First-principles data

## Y4CoSn (space group C2/c)
r²SCAN results
Y-4d N(E_F) per eV per Y atom: 0.62
Co-3d N(E_F) per eV per Co atom: 0.32
Sn-5s N(E_F) per eV per Sn atom: 0.019
Sn-5p N(E_F) per eV per Sn atom: 0.30

## CsBa2NpI8 (space group P2/m)
r2SCAN+U results
number of 5p electrons per cesium atom in filled states: 6.0
mean energy of the filled cesium 5p states measured from the valence band edge: -7.39 eV
number of 5p electrons per barium atom in filled states: 6.0
mean energy of the filled barium 5p states measured from the valence band edge: -12.76 eV
number of 6d electrons per neptunium atom in filled states: 1.8
number of 5f electrons per neptunium atom in filled states: 4.2